DFT results

Cd6S4SeTe (P3m1) / Stillinger-Weber (force field) (remark: without LO-TO splitting) / highest Γ-point phonon frequency 369 cm⁻¹
VSeO4 (P21/c), spins ferromagnetic / PBE0 / magnetic moment per atom 0.2 Bohr magnetons per atom
Al2Cu (I4/mmm), [100] axis strained uniaxially by +1% / PBEsol (remark: doubtful) / energy relative to the unstrained structure 0.578 meV atom⁻¹
ScGaAl2N4 (Pm) / PET-MAD-S 1.6 (machine-learned potential) / volume 12 A^3/atom
CuBiAsCl (R3m) / PBE+D3(BJ) / cell length a 3.892 Å / c 24.37 Å / ρ 5.965 g/cm^3 / mean distance to the closest neighbouring atom 2.448 Å / shortest As–neighbor distance in the first coordination shell 2.343 Å / longest As bond length in the first coordination shell 2.343 Å
InAlSe3 (P6_3/mmc) / PBE / ρ 5.019 g/cm^3 / mean distance to the closest neighbouring atom 2.587 Å / cell length a 4.218 Å / c 16.27 Å / mean first-shell distance at the Se site 2.686 Å
Al3PAs2 (Imm2), on the lattice of Ga3PAs2 / PBE / harmonic average of the effective mass of holes over crystal directions 0.265 m_e
AgPb4O4Cl, isolated sheet, +1% in-plane biaxial strain / r2SCAN+rVV10 / electron affinity (EA) 2.8 eV
GeSi5C6 (P3m1) / GFN1-xTB (tight binding) / volume 11 A^3/atom
Zr10AlCd6Sn (P-31m) / PBEsol / N(E) within ~0.4 eV of EF 1.105 states/eV per atom
TlAg2I3 (Cmcm) / PBEsol / calculated band-gap energy 2.0 eV
marcasite-type RuP2 (Pnnm) / PET-MAD-S 1.6 (machine-learned potential) / GH 122.1 GPa / aggregate Young's modulus Y (VRH) 281.6 GPa / isotropic Poisson ratio (VRH) 0.153 / longitudinal wave speed cL in a polycrystal 6.955 km s⁻¹ / S-wave velocity of the polycrystalline material 4.450 km s⁻¹ / Debye temperature derived from elastic moduli 595.0 K
Ag2VNbO6 (Fm-3m), using the Na2VNbO6 cell parameters / PBEsol / harmonic average of the effective mass of holes over crystal directions 1.546 m_e
Cu4S2TeSe (P-6m2) / PBEsol / formation enthalpy 0.0 eV/atom
rock-salt GaN (Fm-3m), +0.8% uniaxial strain along [111] / PBE (remark: doubtful) / harmonic average of the effective mass of holes over crystal directions 0.658 m_e [experimental value: unstrained GaN (P63mc): hole mass = 0.6 m_e (density-of-states)]
PdNiSn2 (Pmc21) / SevenNet-l3i5 (machine-learned potential) / compression modulus 89 GPa
WSe2 (P63/mmc), on the lattice of WS2 / HSE06@PBE / calculated band-gap energy 1.0 eV [experimental value: unstrained WSe2 (layer-type, P63/mmc): band gap = 1.2 eV]
hexagonal La2O3 (P-3m1), -3% biaxial strain in the (0001) plane, other dimensions held / PBEsol (remark: doubtful) / energy relative to the unstrained structure 34.84 meV atom⁻¹
Cu2CdO4 (Fd-3m) / LDA / magnetic moment per atom 0.2 Bohr magnetons per atom
WMoS4, isolated sheet / PBEsol / formation enthalpy -0.7 eV/atom
MnFeCo2Ni4 (P-4m2) / PET-OMat-S (machine-learned potential) / formation enthalpy -0.1 eV/atom
CuSO4 (F-43m) / LDA / magnetic moment per atom 0.2 Bohr magnetons per atom
Nb3Te4 (P6_3/m), [1-100] axis strained uniaxially by -2% / PBE / N(E) within ~0.4 eV of EF 0.452 states/eV per atom / energy relative to the unstrained structure 2.188 meV atom⁻¹ / uniaxial stress (tension positive) -1.336 GPa
In3AlB2N6 (Cm), at 2.5 gigapascals / PBEsol / calculated band-gap energy 0.7 eV